Computed values

| formula | symmetry | functional | static k value | experiment |
|---|---|---|---|---|
| AlN | P63/mmc | DFT (PBE) | 19 | AlN (hexagonal, P63mc): static permittivity = 8.5 |